{"formula": "fluorinated m-HfO₂(-111) with 18.3 F/nm²", "case": "ligand transfer F* + SnCl2 → Cl* + SnFCl, which hands Cl to a top Hf atom (originally bonded to 5 F and 3 O), 1.31 nm² supercell", "xc": "rev-vdW-DF2//r2SCAN+rVV10", "remark": "r2SCAN+rVV10 missed its lab check on barriers; a lower path may exist; the barrier may be largely the molecule's release from another site; the product has a lower form; the products lie above the transition state; the saddle covers only part of the step; the starting site has a lower form; the surface is metastable, as it has a lower form", "Ea,overall (largest rise from any state to a later one, incl. desorption) [eV]": 3.10}
{"formula": "out-diffusion of oxygen at the stepped (10-15) surface of ruthenium", "case": "14.8 oxygen adatoms per square nanometer (15 per cell), all left on the surface but the most weakly bound, which reaches its best buried site no deeper than 2.15 Å from its best site 2.15 to 4.3 Å down", "xc": "RPBE on rescaled rev-vdW-DF2 geometries", "remark": "not checked against measurements", "energy barrier for the entire pathway, neglecting zero-point vibrational energy [eV]": 1.39}